Simulation summary

| Crystal | Space group | Case | Functional | Result |
|---|---|---|---|---|
| Rb$_{24}$La$_{7}$VSb$_{16}$O$_{48}$ | P-3m1 | - | DFT-r2SCAN | volume 21 Å³ per atom |
| GeSi$_{7}$ | P-43m | - | DFT-r2SCAN | electronic permittivity by r2SCAN 12.04 |
| β-ZrSb$_{2}$ | - | - | DFT-r2SCAN | computed band gap 0.0 eV |
| BaAg$_{3}$Te$_{3}$ | P6$_{3}$/m | - | r2SCAN+rVV10 | density 6.16 g/cm³; energy above competing phases 103 meV/atom; cohesive energy 3.32 eV/atom; states at Fermi level 0.60 per eV per atom |
| pyrite-type MgSe$_{2}$ | - | - | QSGW with the vertex | band gap by QSGW with the vertex 3.35 eV; least direct gap by QSGW with the vertex 3.63 eV |
| B1 SrO | - | - | the study of doping limits (r2SCAN, against HSE06's band edges) | n-type doping limit below the conduction-band bottom -0.35 eV; p-type doping limit above the valence-band top 0.19 eV |
| CdIn$_{4}$As$_{4}$Se | R3m | (11-23) surface plane | DFT-r2SCAN | surface energy 0.6 J/m² |
| ScGa2 | Cmmm | - | r2SCAN+rVV10 | magnetic moment 0.0 μB per atom |
| Ti$_{8}$Si | C2/m | (31-3) surface plane | DFT-PBEsol | work function 3.9 eV |
| CaAu$_{3}$In$_{2}$ | Pnma | spin-unpolarized | DFT-r2SCAN | volume 23 Å³ per atom |
| Gd$_{3}$Ni$_{6}$Sn$_{2}$ | Im-3m | - | DFT-r2SCAN | volume 17 Å³ per atom |
| Ba$_{4}$O$_{3}$(OH)$_{2}$ | P-3m1 | - | DFT-r2SCAN | magnetic moment 0.0 μB per atom |